First-principles data

rutile stannic oxide [P4₂/mnm, No. 136], neutral Sn vacancy, oxygen-rich, 24 atoms/cell by GGA-PBE (remark: doubtful: it includes the strain energy of another functional's geometry) => defect formation energy 6.84 eV
GaAl3N4 [P3m1], (11-20) surface, 4.7 Å film by HSE06@PBE => electron affinity 3.32 eV
orthorhombic MgCdHgTe₃(010) [Imm2, No. 44], t_film = 6.9 Å by GGA-PBEsol => electron affinity 3.87 eV
AlCu [P-1], neutral Al vacancy (next to 6 Al and 6 Cu), 30-atom cell, Al-rich by LAK (remark: doubtful: it includes the strain energy of another functional's geometry) => defect formation energy 1.15 eV
hexagonal NbMoN₂ [P6̄m2, No. 187], neutral N vacancy, supercell size: 36 atoms, reference: pure elements by SevenNet-0 (machine-learned potential) => defect formation energy 0.52 eV
orthorhombic NiIrSi₂ [Pmn2₁, No. 31] by r2SCAN+rVV10 (remark: doubtful: it includes the strain energy of another functional's geometry) => energy of formation -0.65 eV/atom
tetragonal Fe₂NiNO(110) [I4mm, No. 107], t_film = 4.0 Å by GGA-PBE => mean distance to the nearest neighbour 1.907 Å, distance between the film's outermost nuclei 2.254 Å, shortest distance between two atoms 1.853 Å
monoclinic GeSiO₄(010) [P2₁/c, No. 14], t_film = 8.7 Å by GGA-PBE => ionization energy 8.38 eV
monoclinic ZnPS₃ [C2/m, No. 12], ultrathin sheet, 1L by PBEsol+D3(BJ) => electron affinity 3.85 eV
orthorhombic SnGeSSe [Pmc2₁, No. 26], ultrathin sheet, 1L by rev-vdW-DF2 => energy of formation -0.26 eV/atom
orthorhombic PdNiGeSi [Pmn2₁, No. 31], Al atom occupying a Ge lattice site, substituted fraction x = 1/8 by GGA-PBE (remark: doubtful: it includes the strain energy of another functional's geometry) => substitution energy -0.68 eV
Si4Ge2CSn [P3m1] by PET-MAD-S 1.6 (machine-learned potential) => bulk modulus 84 GPa
4H-elemental silver(0001) [P6₃/mmc, No. 194], t_film = 7.1 Å by SevenNet-0 (machine-learned potential) => surface energy 0.74 J/m2; vs experimental value: Ag (Fm-3m): mean surface energy 1.12 J/m² (at the melting point)
hexagonal KCo₂In₉ [P6/mmm, No. 191], Fe atom occupying a Co lattice site, substituted fraction x = 1/4 by GGA-PBEsol => spin polarisation near the Fermi level -10.84 %, net spin moment of the cell 0.435 μB, largest spin moment on one atom 0.802 μB
WSeTe, ultrathin sheet by HSEsol (remark: doubtful) => electron affinity 3.73 eV
rhombohedral ZrTiN₂ [R3̄m, No. 166], Mo atom occupying a Ti lattice site, substituted fraction x = 1/7 by r²SCAN => lattice constant a 3.146 Å, lattice constant c 15.19 Å, mean distance from the doped site to its 6 nearest neighbours 2.245 Å, change in volume per atom 0.285 %